With PBEsol on r²SCAN+rVV10 geometries, we obtain for anatase-phase TiO2 with 1 Ti replaced by La and 1 O replaced by F in a cell of 16 formula units (lowest-energy config. found, stress = 0, SG Pm, ideal anatase axes a ≤ b) (remark: not checked against measurements) a mean Born effective charge of O along a of -3.19 e, a mean Born effective charge of O along b of -3.01 e, a mean Born effective charge of O along c of -2.79 e, a mean Born effective charge of F along a of -0.90 e, a mean Born effective charge of F along b of -3.54 e and a mean Born effective charge of F along c of -0.89 e.
With rev-vdW-DF2//r²SCAN+rVV10, we obtain for the reaction O-H* + MoO2Cl2 → O-MoO2Cl* + HCl at a full inhibitor layer of 1,3-diisopropylimidazol-2-ylidene (bound by IiPr + H* → C9H17N2*; 0.7 per nm²) on amorphous SiO2 film surface with an areal OH density of 4.1/nm² (simulation cell cross-section 1.45 nm²) (remark: not checked against measurements; one patch of a glass that a learned potential made; the slab has a lower form) a reaction energy (from the separated reactants to the separated products) of -0.66 eV.
Calculations on Al_Ni in orthorhombic NiAl3 in Pnma, #62 with r²SCAN + defect scattering theory (remark: not checked against measurements) yield a residual resistivity in the dilute limit (averaged over directions) of 12.3 μΩ cm per at.%, a residual resistivity in the dilute limit (along a) of 13.2 μΩ cm per at.%, a residual resistivity in the dilute limit (along b) of 11.0 μΩ cm per at.% and a residual resistivity in the dilute limit (along c) of 12.8 μΩ cm per at.%.
Calculations on Al(110) slab, initially bare, with O surface coverage of 17.8 atoms per square nanometre (0.90 nm^2 surface supercell) with r²SCAN+rVV10 (remark: a rebuilt layer, which a real surface needn't reach; from a provisional projection) yield a mean ICOHP of the intact back bonds to Al before the modification (surface Al bonded to 3 O of the added atoms) of -2.14 eV and a mean ICOHP of the intact back bonds to Al after the modification (surface Al bonded to 3 O of the added atoms) of -1.36 eV.
Calculations on the gas-phase adduct of Pt(CH3)2 with SiH2Cl2 preceding oxidative addition to form PtH(SiHCl2)(CH3)2 (spin multiplicity 1) with ωB97M-V//ωB97X-D3(BJ) (remark: not checked against measurements) yield an enthalpy at 298 K relative to the separated reactants of -70.5 kJ/mol.
With ωB97M-V/C-PCM//B3LYP-D4, we obtain for the aqueous cleavage of the Si-N bond of Si(NH2)3-NH2 (a cluster model of silicon nitride) by NH2OH (by its O) (with 3 extra explicit water molecules and 1 M etchant, via an associative route other than the lowest route identified) (remark: this method missed its lab check; ωB97M-V's Si-N barriers are far below those from measured etch rates) a Gibbs energy barrier at 25 °C (largest rise from the reactants or any minimum reached first) of 87.9 kJ/mol.
With r²SCAN-D4//ωB97X-D3(BJ), we obtain for the MnOF⁺ + F + 2e⁻ channel in electron ionization of gaseous MnOF2 (remark: not checked against measurements) a thermochemical threshold energy at 0 K of 14.69 eV.
With HSE06, we obtain for a nearest-neighbor B_Si–O_N pair in β-silicon nitride (charge -1, spin 1/2, on the N site with 3 Si at a mean 1.74 Å, about C1 symmetry, nucleus: O with 2 Si at 1.63 to 1.64 Å, part of the defect, 2.71 Å from the atom with the most spin) (remark: this charge is never the stable one) a net p spin on the atom (in its PAW sphere) of 0.001 electrons.